Computed values

r²SCAN+rVV10 gives the reaction Cl* + H* → HCl(g) (recombinative desorption) at two bonded surface atoms (Al-Cl and N-H) on (11-20) surface of AlN, otherwise clean (cell area 1.07 nm²) a change in outward dipole moment per cell from the pre-reaction to the post-reaction surface (any gaseous product removed) of 0.30 e Å.
r²SCAN+rVV10 predicts that the etch step (*Ge)GeHF2 → *GeF + GeHF(g) (GeHF leaving) on Ge(111), with one H on each top Ge atom (1.25 nm² cell) (remark: the saddle covers only part of the step) has a Δμ_⊥ per cell (initial surface → TS, outward positive) of -0.05 e Å and a Hirshfeld charge of the reacting F in the TS of -0.19 e.
r²SCAN+rVV10 predicts that the etch step (*N)2(*NH)SiF + HF(g) → (*N)(*NH)SiF2 + *NH (HF breaking the Si-N back bond (to *N), with a neighbouring group of the surface as the proton's relay) on β-Si₃N₄(0001) with a mixed termination of 6.0 OH nm⁻² and 6.0 NH nm⁻² (cell area 1.50 nm²) (remark: the surface is metastable, as it has a lower form) has a change in outward dipole moment per cell from the initial surface to the adsorbed products of 0.47 e Å.
r²SCAN+rVV10 gives the reaction B(CH3)3(g) → B(CH3)2* + CH3* (dissociative adsorption; the two halves go to the two atoms of one dimer) at whichever two nearby dimer atoms give the lowest path (bare Si and bare Si) on (2×1) Si(001) at zero adsorbate coverage (cell area 2.36 nm²) a Δμ_⊥ per cell (TS minus unreacted surface, positive toward vacuum) of 0.08 e Å, a Hirshfeld partial charge of the reacting B at the TS of 0.03 e, a Hirshfeld partial charge of the reacting C at the TS of -0.14 e and a change in the cell's outward dipole with the products adsorbed, from the surface before the step of 0.39 e Å.
r²SCAN+rVV10 gives the reaction O-AlBr2* + H2O → O-AlBr(OH)* + HBr (co-reactant's ligand exchange; following O-H* + AlBr3 → O-AlBr2* + HBr; the grafted Al is bonded to one O and one OH of the surface) on α-cristobalite SiO₂(101) with a single-silanol density of 4.9 nm⁻² (cell area 1.63 nm²) a change in outward dipole moment per cell from the pre-reaction to the post-reaction surface (any gaseous product removed) of -0.01 e Å.
r²SCAN+rVV10 gives the etch step (*Ge)(*Si)Ge(OH)2 + H2O(g) + H2O(g) → (*Ge)Ge(OH)3 + *SiH + H2O(g) (H2O breaking the Ge-Si back bond, with a second H2O as the proton's relay; once the site has reacted with 1 H2O) on Si0.5Ge0.5(100)-(2×1), with one H on each dimer atom (at the Ge that starts bonded to O at 1.79, O at 1.80, Si at 2.40 and Ge at 2.44 Å, whose 2.40 Å bond breaks, 1.22 nm² cell) (remark: one random arrangement of the alloy) a Δμ_⊥ per cell (initial surface → TS, outward positive) of 0.14 e Å, a Hirshfeld charge of the reacting Si in the TS of -0.08 e, a Hirshfeld charge of the reacting Ge in the TS of 0.43 e and a change in outward dipole moment per cell after the reaction step and removal of any gaseous product, relative to the surface before the step of -0.08 e Å.
r²SCAN+rVV10 predicts that the etch step CF3I(g) → CF3 (on 1 O) + I (on 1 Al), with the surface's O-Al and O-Al formed, and O-Al parted (CF3I breaking its C-I bond) on clean amorphous Al₂O₃ surface (cell area 1.11 nm²) (remark: one patch of a glass that a learned potential made) has a change in outward dipole moment per cell from the initial surface to the adsorbed products of -0.51 e Å.